DFT results

formula; space group; functional; result
monoclinic CrTaO4 (chromium tantalate); No. 13; r2SCAN+U, with HSE06's ε∞; "highest Γ-point phonon frequency including LO–TO splitting 839 1/cm; static birefringence 1.18"
CaVO3; P21/c; r2SCAN+U, with HSE06's ε∞; "highest Γ-point phonon frequency including LO–TO splitting 817 1/cm; largest principal refractive index 2.51"
monoclinic YTiRuO6; No. 14; r2SCAN, with HSE06's ε∞; "highest Γ-point phonon frequency including LO–TO splitting 822 1/cm; static birefringence 3.22"
orthorhombic GdAgTi2O6; No. 36; r2SCAN, with HSE06's ε∞; highest Γ-point phonon frequency including LO–TO splitting 849 1/cm
gamma-manganese monosulfide; No. 186; r2SCAN+rVV10, with HSE06's ε∞; highest Γ-point phonon frequency including LO–TO splitting 355 1/cm
orthorhombic yttrium orthoferrite; -; r2SCAN+U, with HSE06's ε∞; highest Γ-point phonon frequency including LO–TO splitting 672 1/cm
orthorhombic RbGdHf2O6; No. 36; r2SCAN, with HSE06's ε∞; highest Γ-point phonon frequency including LO–TO splitting 812 1/cm